DFT results

* ThRe2SiC in #62, no spin: r2SCAN volume 16 Å³ per atom